Simulation summary

Within r2SCAN, Er_Sc in thortveitite (Sc₂Si₂O₇) in C2/m, #12 (1/8 substitution) (remark: doubtful: it includes the strain energy of another functional's geometry) is found to have a substitution energy E_sub of -0.83 eV.
Within r²SCAN+D3(BJ), a nanosheet of orthorhombic TaMoS₄ in Pmma, #51 (2-layer slab) is found to have an average distance from each atom to its closest neighbor of 2.423 Å, a vertical distance between the top and bottom atoms of 9.222 Å and an average interlayer spacing of 6.114 Å.
Sb_Te (site 4 of 6) in monoclinic Mg₂Cd₅HgTe₈ in Cm, #8 (x_Sb = 12.5%) was studied in r2SCAN, where its lattice parameter a equals 15.83 Å, its lattice constant b equals 9.204 Å, its cell parameter along the c axis equals 8.068 Å, its ⟨d⟩ from the doped site to its 4 NNs equals 2.777 Å and its volume change per atom equals -0.391 %.
A neutral Mo vacancy (site 1 of 6) in TiNbMo14 in Cmmm (32-atom cell) was studied in r2SCAN, where its avg. 1NN radial relaxation around the defect (+ outward, − inward) equals -0.025 Å and its largest displacement of a host atom equals 0.035 Å.